Computed values

| formula | case | theory | remark | E_vac offset change vs. undoped film (P+ face minus P− face) [eV] |
|---|---|---|---|---|
| a free-standing (111) film of 6 cation layers cut from polar orthorhombic (Pca21) Hf0.5Zr0.5O2 | polar axis c, Hf and Zr in alternate planes, 1×2 cell, with 2 × (OH⁻ added on the positive face and H⁺ added on the negative face), doped with 2 La for Hf and 1 O vacancy per 91 Å² cell, dopants in the outermost cation layer at the polarization's positive face | LDA on r²SCAN+rVV10 geometries | not checked against measurements; includes a lasting rearrangement of the host; sensitive to the arrangement of H | -0.44 |